Simulation summary

tetragonal VPbO3, (100) surface plane by r2SCAN+rVV10 → E_surf 1.0 J m⁻²
Li2Zr5N7 (I4/mmm), (001) surface by PBEsol → E_surf 1.0 J m⁻²
In6Au4K (P-6m2), (11-20) surface plane by r²SCAN → E_surf 0.6 J m⁻²
SrGeO3 (Pm-3m), (210) surface by r²SCAN → E_surf 1.1 J m⁻²
Hf2IrN2 (I4/mmm), (001) surface by r²SCAN → E_surf 1.6 J m⁻²
thallium(I) orthovanadate (P63), (12-30) surface plane by r2SCAN+rVV10 → E_surf 0.3 J m⁻²
LiCa2AlSi2 (Pmc21), (102) surface by r²SCAN → E_surf 0.9 J m⁻²
WTa7Si16 (F222), (013) surface plane by r²SCAN → E_surf 2.1 J m⁻²
OsNb3N (Im-3), (310) surface plane by r²SCAN → E_surf 2.3 J m⁻²
Be2CuPt (P4/mmm), (100) surface plane by r²SCAN → E_surf 1.7 J m⁻²
InZn4K7Se8 (Pm), (10-1) surface plane by r²SCAN → E_surf 0.2 J m⁻²
Ni4Tb3P4 (Immm), (001) surface plane, spin polarization neglected by r²SCAN → E_surf 1.5 J m⁻²
MgPt3Sn5 (Imm2), (051) surface by PBEsol → E_surf 0.8 J m⁻²
TaUC2 (R-3m), (10-14) surface plane by r²SCAN → E_surf 1.7 J m⁻²
Cu4S3 (P63/m), (10-11) surface plane by r²SCAN → E_surf 0.4 J m⁻²
CoFe2 (P-3m1), (01-11) surface plane by r²SCAN → E_surf 2.9 J m⁻²
Ni2Pd4Cu3In3 (P4/mmm), (001) surface by r²SCAN → E_surf 1.2 J m⁻²
Sn10RhMg6SbO30 (Cm), (010) surface plane by r²SCAN → E_surf 1.0 J m⁻²
Bi8Ge3O18 (P1), (510) surface by r²SCAN → E_surf 0.6 J m⁻²
SiB6CP6 (R3m), (11-20) surface plane by r2SCAN+rVV10 → E_surf 2.5 J m⁻²
DyUO4 (Fd-3m), (331) surface by r²SCAN (remark: may be polar) → E_surf 1.1 J m⁻²
Ni4ScSi (Cccm), (101) surface plane, spin polarization neglected by r²SCAN → E_surf 2.0 J m⁻²
Pt2IrTi (P4/mmm), (001) surface plane by r²SCAN → E_surf 2.7 J m⁻²
MgZrS2 (P63/mmc), (10-14) surface by r²SCAN → E_surf 1.2 J m⁻²
Bi2Se2S (Pnma), (100) surface plane by r2SCAN+rVV10 → E_surf 0.3 J m⁻²
BiCsTe2 (P63/mmc), (20-21) surface plane by r2SCAN+rVV10 → E_surf 0.4 J m⁻²
OsIrSbTeSeS (P21), (101) surface plane by r2SCAN+rVV10 (remark: may be polar) → E_surf 1.5 J m⁻²
Sn3Al5In7Zr5 (F222), (010) surface plane by LDA → E_surf 1.4 J m⁻²
Pb3AgSc5 (P63/mcm), (10-10) surface plane by r²SCAN → E_surf 0.9 J m⁻²
MoGeSb (P4/nmm), (101) surface plane by PBEsol → E_surf 0.8 J m⁻²
NaTi12B6N6S6 (P-62m), (0001) surface, another cut by r²SCAN → E_surf 0.5 J m⁻²
VBaO3Br (Pnma), (210) surface plane by r²SCAN → E_surf 0.3 J m⁻²